- bare Ru(0001) slab, reaction HfCp(NMe2)3 → C11H22HfN3* + H* (by C-H scission; HfCp(NMe2)3 = (cyclopentadienyl)tris(dimethylamido)hafnium) at a full inhibitor layer of hexafluoroacetylacetone (enol) (bound by Hhfac → C5HO2F6* + ½ H2; 2.5 per nm²), 1.57 nm² slab cell, gas phase at 10 Pa: transition-state theory on optB88-vdW//r2SCAN+rVV10 (remark: not checked against measurements; an unconfirmed saddle; the inhibitors move aside, over an unknown barrier; with estimated vibrations) Arrhenius Ea of the reaction from the adsorbed state at 250 °C 0.48 eV, log10 of the first-order rate constant for reaction of the adsorbed species, in s⁻¹, at 250 °C 3.7, base-10 logarithm of the reactive sticking coefficient, 250 °C -6.4
- bare Cu(111), reaction SiMe3Cl → SiMe3* + Cl* (SiMe3Cl = chlorotrimethylsilane), 0.88 nm² cell, gas at 10 Pa: transition-state theory on optB88-vdW//r2SCAN+rVV10 (remark: r2SCAN+rVV10 missed its lab check on sticking probabilities) Arrhenius Ea of the reaction from the adsorbed state at 250 °C 1.06 eV, log10 of the first-order rate constant for reaction of the adsorbed species, in s⁻¹, at 250 °C 1.9, decadic logarithm of the reverse reaction rate constant, k in s⁻¹, at 250 °C 1.7, lg(rf / s⁻¹) per site, reverse reaction excluded, T = 250 °C -5.0
- amorphous Si3N4 film surface with NH2 and NH site densities of 4.3 and 4.3 nm⁻², respectively, reaction [C2H3O2]* + HfCp2Cl2 → Cl* + [C2H3O2]Hf(C5H5)2Cl (HfCp2Cl2 = dichlorobis(cyclopentadienyl)hafnium) at a full inhibitor layer of acetic acid (bound by AcOH + NH2* → C2H3O2* + NH3; 4.3 per nm²), 1.16 nm² slab cell, gas phase at 10 Pa: transition-state theory on r2SCAN+rVV10 (remark: not checked against measurements; from a constrained structure, not a true saddle; its edge-sharing tetrahedra may be unusually reactive; one patch of a glass that a learned potential made; the slab has a lower form; with estimated vibrations) Arrhenius Ea of the reaction from the adsorbed state at 250 °C 2.50 eV, log10 of the prefactor of the reaction from the adsorbed state in s⁻¹ at 250 °C 11.3, log10 of the first-order rate constant for reaction of the adsorbed species, in s⁻¹, at 250 °C -12.7, base-10 logarithm of the reactive sticking coefficient, 250 °C -22.6
- amorphous MoO3 surface bearing 4.1 OH groups per square nanometer, a model of the native oxide on Mo metal, reaction O-H* + Hf(NMe2)4 → O-Hf(NMe2)3* + HNMe2 (Hf(NMe2)4 = tetrakis(dimethylamido)hafnium) at a full inhibitor layer of ethanol (bound by EtOH + OH* → C2H5O* + H2O; 3.4 per nm²), less one molecule per cell,, 1.46 nm² slab cell, gas phase at 10 Pa: transition-state theory on rev-vdW-DF2//r2SCAN+rVV10 (remark: not checked against measurements; a structure isn't fully relaxed; from a constrained structure, not a true saddle; its electronic state is in doubt; may be too low, as electrons probably enter the slab's coarsely sampled conduction band; one patch of a glass that a learned potential made; the true top may be higher; with estimated vibrations) Arrhenius Ea of the reaction from the adsorbed state at 250 °C 0.20 eV, log10 of the first-order rate constant for reaction of the adsorbed species, in s⁻¹, at 250 °C 11.2
- bare W(110) slab, reaction Hf(OtBu)4 → C16H35HfO4* + H* (by C-H scission; Hf(OtBu)4 = tetrakis(tert-butoxo)hafnium) at a full inhibitor layer of acetic acid (bound by AcOH → C2H3O2* + ½ H2; 7.4 per nm²), 1.48 nm² slab cell, gas phase at 10 Pa: transition-state theory on rev-vdW-DF2//r2SCAN+rVV10 (remark: not checked against measurements; from a constrained structure, not a true saddle; the inhibitors move aside, over an unknown barrier; with estimated vibrations) Arrhenius Ea of the reaction from the adsorbed state at 250 °C 5.36 eV, log10 of the first-order rate constant for reaction of the adsorbed species, in s⁻¹, at 250 °C -41.9, base-10 logarithm of the reactive sticking coefficient, 250 °C -57.8
- amorphous TiO2 with 4.1 OH/nm², reaction O-H* + Hf(MeCp)2Me(OMe) → O-Hf(MeCp)2Me* + MeOH (Hf(MeCp)2Me(OMe) = methoxo(methyl)bis(methylcyclopentadienyl)hafnium), 1.46 nm² slab cell, gas phase at 10 Pa: transition-state theory on HSE06-D3(BJ)//r2SCAN+rVV10 (remark: r2SCAN+rVV10 missed its lab check on sticking probabilities; one patch of a glass that a learned potential made; with estimated vibrations) Arrhenius Ea of the reaction from the adsorbed state at 250 °C 0.36 eV, log10 of the first-order rate constant for reaction of the adsorbed species, in s⁻¹, at 250 °C 11.0, decadic logarithm of the reverse reaction rate constant, k in s⁻¹, at 250 °C 9.7, base-10 logarithm of the reactive sticking coefficient, 250 °C 0.0
- methylated amorphous SiO2 with 2.8 × 10¹⁴ Si-CH3/cm² and 1.4 × 10¹⁴ OH/cm² (SiOCH model), reaction Ru(tmm)(CO)3 → Ru(tmm)(CO)2* + CO (Ru(tmm)(CO)3 = tricarbonyl(trimethylenemethane)ruthenium) at a full inhibitor layer of (dimethylamino)dimethyl(3,3,3-trifluoropropyl)silane (bound by SiMe2(C2H4CF3)(NMe2) + H* → SiC5H10F3* + C2H7N; 0.7 per nm²), 1.45 nm² slab cell, gas phase at 10 Pa: transition-state theory on optB88-vdW//r2SCAN+rVV10 (remark: not checked against measurements; one patch of a glass that a learned potential made; the slab may have a lower form; with estimated vibrations) Arrhenius Ea of the reaction from the adsorbed state at 250 °C 1.83 eV, log10 of the first-order rate constant for reaction of the adsorbed species, in s⁻¹, at 250 °C -4.5, decadic logarithm of the reverse reaction rate constant, k in s⁻¹, at 250 °C 12.6, Arrhenius desorption energy E_des of the gaseous product, T = 250 °C 0.18 eV, log10 of the desorption rate constant of the gaseous product in s⁻¹ at 250 °C 12.2, base-10 logarithm of the reactive sticking coefficient, 250 °C -16.2
- amorphous HfO2 with 6.7 OH per nm², reaction [C5H7O2]* + HfCp(NMe2)3 → NMe2* + [C5H7O2]Hf(C5H5)(NMe2)2* (HfCp(NMe2)3 = (cyclopentadienyl)tris(dimethylamido)hafnium) at a full inhibitor layer of acetylacetone (enol) (bound by Hacac + OH* → C5H7O2* + H2O; 3.3 per nm²), 1.19 nm² cell, gas at 10 Pa: transition-state theory on rev-vdW-DF2//r2SCAN+rVV10 (remark: not checked against measurements; a higher saddle may lie on the way; from a constrained structure, not a true saddle; one patch of a glass that a learned potential made; with estimated vibrations) Arrhenius Ea of the reaction from the adsorbed state at 250 °C 2.25 eV, log10 of the first-order rate constant for reaction of the adsorbed species, in s⁻¹, at 250 °C -13.6, decadic logarithm of the reverse reaction rate constant, k in s⁻¹, at 250 °C 2.1, lg(rf / s⁻¹) per site, reverse reaction excluded, T = 250 °C -23.9